GdAgGe [No. 189] by r2SCAN => cohesion energy 4.26 eV/atom
LiCu3TiS4 [No. 215] by r2SCAN => cohesion energy 4.27 eV/atom
NiPS3 (nickel thiophosphate) [No. 12] by r2SCAN => cohesion energy 3.79 eV/atom
alpha-Sb5O7I by r2SCAN => cohesion energy 3.88 eV/atom
Cr5B3 [No. 140], on the r2SCAN structure by RPA => cohesion energy 4.77 eV/atom
NaCl-type rubidium iodide by r2SCAN+rVV10 => cohesion energy 2.85 eV/atom [expt.: cohesive energy = 123.6 kcal/mol (experimental atomization energy per formula unit)]
Ti3AlC2 [P63/mmc] by r2SCAN => cohesion energy 6.36 eV/atom
CaCl2-type CaBr2 [Pnnm], on the r2SCAN+rVV10 structure by RPA => cohesion energy 3.61 eV/atom [expt.: cohesive energy = 257.3 kcal/mol]